{"compound": "Ba₂TiSe₄(010) surface", "space_group": "P2₁/m, No. 11", "system": "outermost layer Se, subsurface Ba₂TiSe₂, from the bulk band edges", "method": "r2SCAN+rVV10", "electron affinity [eV]": 3.70}
{"compound": "monoclinic ZrO2", "space_group": "P21/c", "system": "Ca on Zr's site next to Sc on Zr's site", "method": "r2SCAN", "remark": "the host may rearrange around Ca_Zr–Sc_Zr(0); the host may rearrange around Ca_Zr(0)", "binding energy (positive if they attract) (Ca_Zr(0) + Sc_Zr(0) → Ca_Zr–Sc_Zr(0)) [eV]": 0.69}
{"compound": "Mg₂Si₂AsP₃(100) surface", "space_group": "C2, No. 5", "system": "outermost layer a half-occupied layer of AsP, subsurface MgSi, from the bulk band edges", "method": "r2SCAN", "electron affinity [eV]": 4.22}
{"compound": "Tb2Ti2O5S2", "space_group": "I4/mmm", "system": "(001) surface, ending in S over Tb, from the bulk band edges", "method": "HSE06", "remark": "4f levels left out", "electron affinity [eV]": 4.94}